Simulation summary

- RuYSi (space group #62), (101) face: PET-MAD, on structures that it relaxed and DFT didn't (remark: on (101), nearest to Ru and Si) N2 dissociation barrier from the adsorbed state, with energies and relaxed structures from a machine-learned interatomic potential 1.27 eV, transition-state energy for N2 dissociation (MLIP energies and geometries) -0.02 eV, E_ads(dissociated N2, adjacent fragments, MLIP//MLIP) -0.73 eV
- Mo2Hf3C4 (space group #12), (31-2) face: PET-MAD, on structures that it relaxed and DFT didn't (remark: on (31−2), nearest to Hf and Mo) N2 dissociation barrier from the adsorbed state, with energies and relaxed structures from a machine-learned interatomic potential 0.42 eV, transition-state energy for N2 dissociation (MLIP energies and geometries) -0.49 eV, E_ads(dissociated N2, adjacent fragments, MLIP//MLIP) -3.85 eV